We ran r2SCAN meta-GGA on Al2PtPd8 [C2/m] and found that its formation energy is -0.5 eV atom⁻¹.
When Ba2Ag3Zn4Sn [P-4m2] is calculated with r2SCAN meta-GGA, the mean Bader charge on barium atoms is 1.26 e, the mean Bader charge on silver atoms is -0.60 e, the mean Bader charge on zinc atoms is -0.07 e and the mean Bader charge on tin atoms is -0.43 e.
We ran r²SCAN+U on WNaF5 [C2/c] and found that its minimum tungsten–fluorine bond distance d_min is 1.93 Å and its minimum sodium–fluorine bond distance d_min is 2.22 Å.
When V4MgO10 [Pmm2] is calculated with r²SCAN+U, the distance to the convex hull is 87 meV/atom and the ρ_calc is 3.49 g/cm³.